| formula | symmetry | method | calculated QP gap E_g (G₀W₀, no e–h interaction) [eV] |
|---|---|---|---|
| K2NaAlP2 (potassium sodium aluminum phosphide) | Ibam, orthorhombic | G₀W₀@r²SCAN, before the exciton | 2.77 |